First-principles data

compound  symmetry  system  functional  result
hexagonal CaAuAs  P6$_3$/mmc  +1% (10$\bar{1}$0) biaxial strain  PBEsol  E(ε) − E(0) 1.412 meV per atom; mean biaxial stress (tension positive) 1.073 GPa
rhombohedral ordered W$_{0.5}$Mo$_{0.5}$Zn$_6$  R$\bar{3}$m  (0001)-plane biaxial strain: -4.5%, cell clamped out of plane  MACE-MPA-0 (machine-learned potential)  E(ε) − E(0) 74.06 meV per atom; mean biaxial stress (tension positive) -18.03 GPa
orthorhombic Cd$_4$PTe$_2$Br  Pmm2  under uniaxial strain of +2.4% in the [100] direction, other dimensions fixed  PET-OMat-S+D3(BJ) (machine-learned potential)  E(ε) − E(0) 3.473 meV per atom; uniaxial tensile stress (negative in compression) 1.422 GPa
hexagonal Pd$_6$GeSi$_2$  P$\bar{6}$  -3% (0001) biaxial strain  PBEsol  E(ε) − E(0) 13.97 meV per atom; mean biaxial stress (tension positive) -5.316 GPa